Simulation summary

## In₄Ba₉N (space group P1̄, #2), neutral Ba monovacancy (V(Ba)) (3-fold site), 28-atom cell
DFT-HSE06 results
mean density of states in a window of roughly ±0.4 eV centred on E_F: 0.888 states/eV per atom

## SbAlTe3 (space group P-1), (001) surface, 21.5 Å film
N12-SX results
theoretical smallest valence-to-conduction band gap at the same k-point: 0.361 eV

## WScF₆ (space group Fm3̄m, #225), substitutional Nb impurity at the W site (Nb(W)), 1 in 4
PET-OMAD-S (machine-learned potential) results
substitution energy E_sub: -3.5 eV

## ordered RhGe₀.₇₅Si₀.₂₅ (space group Pm, #6), substitutional As impurity at the Ge site (As(Ge)) (site 3 of 3), 1 in 12
DFT-PBEsol results
mean density of states in a window of roughly ±0.4 eV centred on E_F: 0.427 states/eV per atom

## Mn₄Ni₃Co (space group Im3̄m, #229)
AM05 results
net magnetic moment μ: 2.3 μB per atom

## NiTi (space group Cmcm, #63)
DFT-r2SCAN results
mass density: 6.573 g/cc
mean nearest-neighbor separation: 2.522 Å
unit-cell parameter a: 2.888 Å
b-axis lattice constant: 18.50 Å
lattice constant c: 4.032 Å
average nearest-neighbor distance around Ni (CN = 11): 2.623 Å
expt.: NiTi (phase not stated): density = 6.5 g/cm³ (296 K, Nitinol 55, 55 wt% Ni)

## ordered LiCdInTe₂.₅Se₀.₅ (space group P1, #1)
DFT-PBEsol results
hole conductivity effective mass (directional harmonic mean): 0.284 m₀
Voigt–Reuss–Hill shear modulus: 11.85 GPa
aggregate Young's modulus Y (VRH): 31.42 GPa
Γ-point frequency of the computational cell's topmost phonon branch: 389.1 cm⁻¹
mixing enthalpy with respect to Cm LiCdInSe₃ and Cm LiCdInTe₃: -4.709 meV atom⁻¹
ν (Hill average): 0.325

## Sn₂CuAu₈ (space group C2/m, #12)
DFT-PBEsol results
theoretical E_g: 0.0 eV

## SnPb₃Se₄, (110)-oriented slab, about 12 Å thick ({100} on the underlying cubic axes), with Cd for the outermost Sn
DFT-PBEsol results
IP: 4.3 eV

## Mg3IrAu2 (space group P4/mmm), Zn substituting for Mg (next to 4 Au, 4 Ir and 6 Mg), 1 in 12
DFT-PBEsol results
mean density of states in a window of roughly ±0.4 eV centred on E_F: 0.303 states/eV per atom

## Al₃CoTa₂(101̄0) slab (space group P6₃/mmc, #194), 8.8 Å film
DFT-r2SCAN results
work function φ: 4.1 eV

## Ni₂Co₅ (space group C2/m, #12)
DFT-r2SCAN results
unit-cell parameter a: 7.764 Å
b-axis lattice constant: 3.534 Å
lattice constant c: 5.502 Å
mass density: 9.167 g/cc
mean nearest-neighbor separation: 2.446 Å
lattice parameter β (conventional cell): 98.62 °

## GaZn₂Ir₂ (space group P4/mbm, #127), neutral Ir-on-Ga antisite defect (Ir(Ga)), 30-atom cell, from the pure elements
DFT (LDA) results
remark: doubtful: it includes the strain energy of another functional's geometry
formation enthalpy: 2.4 eV

## ordered Ba₀.₅Sr₀.₅Te(110) slab (space group P4/mmm, #123), 17.0 Å film
DFT-HSE06 results
theoretical E_g: 2.4 eV

## YAgZrS4 (space group Imma), neutral Y vacancy, 28-atom cell, from the pure elements
DFT (LDA) results
remark: doubtful: it includes the strain energy of another functional's geometry
formation enthalpy: 9.0 eV

## A15 Nb₃Te
DFT-HSE06 results
theoretical E_g: 0.0 eV
expt.: band gap = 0 eV (A15, a metal, no gap)